Calculated properties

Calculations on O_i in MoSi2 [I4/mmm, tetragonal] (ground-state configuration, O adjacent to 2 Si and 2 Mo) with r2SCAN yield a shortest O-Si interatomic distance of 1.79 Å, a shortest O-Mo interatomic distance of 2.05 Å and a distance between the O atom and the closest Si site of the perfect lattice of 1.66 Å.